Computed values

ωB97M-V//ωB97X-D3(BJ) predicts that the gas-phase oxidative addition Rh(C2H4)2(acac) + CH4 → RhH(C2H4)2(acac)(CH3) (acac: acetylacetonate) has a Eckart tunneling factor at the highest transition state (100 °C) of 1.8, a Eckart tunneling factor at the highest transition state (200 °C) of 1.4, a Eckart tunneling factor at the highest transition state (300 °C) of 1.3 and a Eckart tunneling factor at the highest transition state (400 °C) of 1.2.

r²SCAN on r²SCAN+rVV10 geometries gives one H2O molecule in amorphous-phase TiSi2O6 (remark: not checked against measurements; a learned potential made the glass; in some cells one of the path's saddles is unconfirmed, so the barrier may be too low, or a lower path may be missing) a barrier to permeation (highest point of the easiest path through the glass, relative to the free gas, median over 5 cells) of 0.27 eV and a barrier to diffusion (highest point of the easiest path through the glass, relative to the lowest site, median over 5 cells) of 1.17 eV.

HSE gives substitutional In on an Hf site near the amorphous HfO2/amorphous In2O3 interface (d = 0.4 Å from interface 1 into a-HfO2, local coordination 6 × O) (remark: one site in one model; involves a charge at which the stack's own anions bond to each other; not converged with the cell's size; this method missed its lab check) an effective correlation energy U (charge 0) of -0.70 eV.

r²SCAN predicts that argon diffusing interstitially in pentatitanium trisilicide (Ti5Si3) (P6_3/mcm) (remark: not checked against measurements) has a migration barrier for diffusion along [001] (without zero-point energy) of 2.21 eV and a migration barrier for diffusion along [001] (with zero-point energy) of 2.22 eV.